DFT results

With r²SCAN, we obtain for (111) cleavage through a layer of substitutional Sn on Cu sites in Cu (Fm-3m) (1 Sn per 9 primitive in-plane unit cells (planar density 2.01 × 10¹⁴ cm⁻²), electrically neutral cell, fracture plane between layers initially 2.06 Å apart) (remark: this method missed its lab check) a relaxed ΔW_sep per Sn atom (bulk-to-surface E_seg, negative if embrittling) of -1.56 eV and a relative change in relaxed work of separation with respect to the pure crystal of -16.0 %.